DFT results

PBE run on bcc elemental iron, (110) facet, 5.9 Å film finished: net magnetic moment = 2.46 μB per atom
PBE run on Fe3C, (100) film, about 8 Å thick finished: net magnetic moment = 1.56 μB per atom
PBEsol run on trigonal Co1 Fe1 Ni1 (space group P3m1), (11-20) facet, 4.9 Å film finished: net magnetic moment = 1.71 μB per atom
r2SCAN run on orthorhombic Fe4 Ni1 (space group Fmmm) finished: net magnetic moment = 2.29 μB per atom [experiment: Fe0.8Ni0.2 (alloy): saturation moment per atom = 2.22 μB]
PBE run on trigonal ordered Hf₀.₇₅Zr₀.₂₅Mn₂ (space group P3m1) finished: net magnetic moment = 0.34 μB per atom
WC run on orthorhombic Fe3 Ni1 (space group Cmmm), (010) facet, 7.8 Å film finished: net magnetic moment = 2.10 μB per atom
PBEsol run on monoclinic Nd1 O8 Ta2 Y1 (space group P2) finished: net magnetic moment = 0.25 μB per atom
PBE run on 2H-barium manganese trioxide (space group P6₃/mmc) (remark: not the ground state) finished: net magnetic moment = 0.60 μB per atom
PBEsol run on Pt (platinum), (111) slab, about 9 Å thick, with Rh for the outermost Pt finished: net magnetic moment = 0.43 μB per atom
r2SCAN+rVV10 run on TiRuO4 (space group Cmmm) finished: net magnetic moment = 0.33 μB per atom
PBEsol run on VSi₂ (vanadium disilicide), (0001) slab, about 10 Å thick finished: net magnetic moment = 0.19 μB per atom
PBE run on B2 HfCo (space group Pm-3m), (110) facet, 8.9 Å film finished: net magnetic moment = 0.01 μB per atom
vdW-DF-cx run on rhombohedral AgCrS₂ (silver chromium disulfide) (space group R3m), (11-20) facet, 5.2 Å film finished: net magnetic moment = 0.75 μB per atom
revPBE run on Co (cobalt metal), (111) slab, about 10 Å thick, with Pt for the outermost Co finished: net magnetic moment = 1.11 μB per atom
PBEsol run on FeAl (iron monoaluminide), (110) slab, about 8 Å thick, with Ti for the outermost Al finished: net magnetic moment = 0.26 μB per atom
PBEsol run on CuAl2-type iron digermanide, (101) facet, 9.4 Å film (remark: not the ground state) finished: net magnetic moment = 0.46 μB per atom
revPBE run on ScN (scandium(III) nitride), (110) slab, about 10 Å thick, with Ti for the outermost Sc finished: net magnetic moment = 0.09 μB per atom
r2SCAN run on tetragonal Ag1 Ce1 Sb2 (space group P4/nmm), (100) facet, 8.7 Å film finished: net magnetic moment = 0.23 μB per atom
PBE run on monoclinic Co3 Fe1 (space group P2/m) finished: net magnetic moment = 1.82 μB per atom
PBE run on Cr1 Pd1 Sb2, (10-10) slab, about 7 Å thick, with Si for the outermost Sb finished: net magnetic moment = 0.78 μB per atom
LDA run on Co1 Fe1, (110) slab, about 8 Å thick, with Ti for the outermost Fe finished: net magnetic moment = 1.08 μB per atom
PBEsol run on tetragonal Al2 Co1 Mn1 (space group P4/mmm), (110) facet, 4.0 Å film finished: net magnetic moment = 0.65 μB per atom
PBEsol run on orthorhombic Fe2 Mn1 Ni3 (space group Pmmm), (110) facet, 8.1 Å film finished: net magnetic moment = 1.76 μB per atom
PBEsol run on Co2Al (space group P-3m1), (11-20) surface, 4.0 Å film finished: net magnetic moment = 0.80 μB per atom
PBE run on CoRh (space group P4/mmm), (110) surface, 7.5 Å film finished: net magnetic moment = 1.01 μB per atom
PBEsol run on orthorhombic O4 Ti1 V1 (space group Cmmm), (010) facet, 13.0 Å film finished: net magnetic moment = 0.17 μB per atom
PBEsol run on orthorhombic ordered CrAs₀.₅Sb₀.₅ (space group Pmn2₁), (100) facet, 7.3 Å film finished: net magnetic moment = 1.37 μB per atom
vdW-DF-cx run on β-NiMn, (110) facet, 6.2 Å film finished: net magnetic moment = 2.13 μB per atom
LDA run on CaCu5-type YNi₅ finished: net magnetic moment = 0.05 μB per atom
PBE+D3(BJ) run on monoclinic Hf2 Se6 V1 (space group C2/m) finished: net magnetic moment = 0.13 μB per atom
r2SCAN run on PdNi5 (space group P2/m), (001) surface, 18.3 Å film finished: net magnetic moment = 0.68 μB per atom
PBE run on Ti2WVO8 (space group Cm) finished: net magnetic moment = 0.20 μB per atom